Simulation summary

A (001) slab of NiZr2Te4 (C2/m) (slab: large) was studied in RPBE, where its adsorption energy of H by RPBE equals 0.84 eV, its adsorption energy of CO by RPBE equals -0.52 eV and its adsorption energy of H less that of CO by RPBE equals 1.37 eV.

Within RPBE, the (110) surface of ScNiAs (F-43m) is found to have an adsorption energy of H by RPBE of -0.73 eV.

Within RPBE, a (001) slab of Mn3Pd5CuPb (Pmm2) is found to have an adsorption energy of H by RPBE of -0.10 eV.

The (011) surface of monoclinic MoO2 (P21/c) (slab: large) was studied in RPBE, where its adsorption energy of H by RPBE equals -0.70 eV.

Within RPBE, a (100) slab of antiperovskite Ca3AuN is found to have an adsorption energy of H by RPBE of -0.82 eV, an adsorption energy of N by RPBE of -0.52 eV and an adsorption energy of H less that of N by RPBE of -0.30 eV.

Ti2TaC3 (Immm) (slab: large) was studied in RPBE, where its adsorption energy of H by RPBE equals -0.08 eV.

BiCoS (P2_13) was studied in RPBE, where its adsorption energy of H by RPBE equals 0.17 eV.

Within RPBE, a (10-14) slab of HfWC2 (R-3m) is found to have an adsorption energy of H by RPBE of 0.09 eV.